First-principles data

r²SCAN+rVV10 run on C5H10N2S5 (P-1) finished: hole effective mass m_h* at 3° from [100] = 10 m_0, m* of holes at 13° from the c-axis = 21 m_0
r²SCAN+rVV10 run on Gd1 P2 S7 Tl2 (C2/m) finished: hole eff. mass (b direction) = 0.64 m_0, m_h at 3° to the (100) plane normal = 2.7 m_0, m* of holes at 3° from the c-axis = 3.0 m_0
DFT (r2SCAN) run on Ba4 Bi1 O15 Sc1 Ti4 (Cmmm) finished: hole effective mass along c = 1.9 m_0, effective mass of holes in the a direction = 2.1 m_0, hole eff. mass (b direction) = 2.2 m_0
r²SCAN+rVV10 run on MoSeS3Cl (P-1) finished: hole effective mass along a direction 13° from [1−1−1] = 1.7 m_0, hole effective mass along a direction 10° from [01−1] = 2.0 m_0, hole effective mass along a direction 9° from [111] = 3.4 m_0
r²SCAN+U run on Fe1 In2 O6 Sc1 (R3) finished: hole effective mass m_h* in the (001) plane = 6.2 m_0, hole effective mass along c = 5.4 m_0
DFT (r2SCAN) run on Cu2 Se1 (P43212) finished: hole effective mass m_h* in the (001) plane = 1.2 m_0, hole effective mass along c = 1.4 m_0; vs measured: Cu2 Se1 (phase not stated): hole mass = 0.5 m_e (300 K); Cu2 Se1 (α, Fm-3m): hole mass = 0.5 m_e
DFT (r2SCAN) run on C1 O5 Sm2 (Cmcm) finished: hole effective mass along c = 1.1 m_0, hole eff. mass (b direction) = 2.2 m_0, effective mass of holes in the a direction = 3.1 m_0
r²SCAN+U+rVV10 run on Br6 Ce1 Mn1 (P-31m) finished: hole effective mass m_h* in the (001) plane = 3.4 m_0, hole effective mass along c = 3.6 m_0
r²SCAN+U run on Gd1 Ni1 O2 (C2/m) finished: hole eff. mass (b direction) = 1.8 m_0, hole effective mass m_h* at 3° from [100] = 4.4 m_0, m_h at 3° to the (001) plane normal = 18 m_0
DFT (r2SCAN) run on Ag2 Al1 Ga1 O4 (I-4) finished: hole effective mass m_h* in the (001) plane = 2.3 m_0
r²SCAN+rVV10 run on Hf1 Sr1 Te3 (C2/m) finished: hole eff. mass (b direction) = 0.26 m_0, effective mass of holes in the a direction = 0.39 m_0, hole effective mass perpendicular to the ab plane = 1.8 m_0
r²SCAN+rVV10 run on Cl5 O4 Re2 (P1) finished: m* of holes at 8° from the c-axis = 8.4 m_0, hole effective mass along a direction 8° from [1−10] = 26 m_0